Calculated properties

When a neutral O interstitial in LaTaN2O (space group Pbcm) (40-atom cell, from the pure elements) is calculated with HSE06 (remark: doubtful: it includes the strain energy of another functional's geometry), the formation energy is -0.13 eV. When vanadium sesquioxide (space group C2/m, No. 12) is calculated with PBEsol, the electronic density of states near the Fermi level (within about 0.4 eV) is 0.606 states/eV per atom. When a bromine substitutional on selenium in Sc<sub>5</sub>SeS<sub>4</sub> (space group R-3m, No. 166) (1-in-4 replacement) is calculated with PBEsol, the substitutional energy is 1.11 eV. When bulk CsBiS2 (β, CsSbS2 type, P21/c) is measured, the band gap is 1.43 eV. We ran HSE12s on a (001) slab of beta-CsBiS<sub>2</sub> (7.2 Å thick) and found that its calculated energy gap is 2.66 eV.